## monoclinic AlTcGe [C2/m]
r2SCAN results
formation energy: -0.42 eV per atom